formula  space group  case  theory  remark  result
α-cristobalite SiO2(101) with 4.9 single silanols per nm²  -  reaction O-Mn(C5H5)* + NH3 → O-Mn(NH2)* + CpH (co-reactant's ligand exchange; following O-H* + MnCp2 → O-Mn(C5H5)* + CpH; the grafted Mn is bonded to one O and one OH of the surface), 1.63 nm² cell  r2SCAN+rVV10  this method missed its lab check on barriers; the reference surface isn't in its lowest form  surface reaction barrier from the adsorbed reactant, E_act 1.31 eV; ΔE‡ measured from the infinitely separated reactants 0.31 eV; Ea,rev (from adsorbed products) 0.50 eV; Ea,overall incl. desorption (largest energy increase from any state to a later one) 1.50 eV
beta-Ga2O3  C2/m  S on O's site next to a vacancy of O, on the O site with 3 Ga neighbours at a mean 1.91 Å and the O site with 3 Ga neighbours at a mean 1.87 Å, net spin 1 μB at charge +1 and 0 μB at charge 0, in a metastable form at charge +1  r²SCAN  one charge is never the lowest (negative U); the host also self-traps holes; such energies were too low in their lab check  vertical luminescence energy for valence-band hole capture, initial defect charge 0 0.20 eV; vertical hole photoionization energy of the defect in charge state +1 2.27 eV